* gallium nitride (GaN), iron–silicon defect pair (FeGa–SiGa), charge +1, spin 5/2, about C1 symmetry, nucleus: Ga with 4 N at 1.94 to 1.96 Å, 3.18 Å from the atom with the most spin: DD-PBE0 on HSE06 geometries ⁶⁹Ga quadrupolar coupling constant C_Q 5.56 MHz, site spin magnetisation (Voronoi-cell integration) 0.010 electrons
* β-gallium oxide, molybdenum at the gallium position (MoGa), charge +2, spin 1/2, on the Ga site with 6 O at a mean 2.00 Å, about Cs symmetry, nucleus: Ga with 4 O at 1.81 to 1.94 Å, 3.38 Å from the atom with the most spin: DD-PBE0 on HSE06 geometries ⁶⁹Ga quadrupolar coupling constant C_Q 33.5 MHz, site spin magnetisation (Voronoi-cell integration) 0.000 electrons